According to DFT-r2SCAN, Cu2Pd4AuSn (space group Amm2, orthorhombic) has a density of 11.97 g/cm³, a mean distance to the nearest neighbour of 2.685 Å, a lattice constant a of 4.512 Å, a lattice constant b of 5.749 Å, a lattice constant c of 9.289 Å and a mean distance from Cu to its 12 nearest neighbours of 2.773 Å.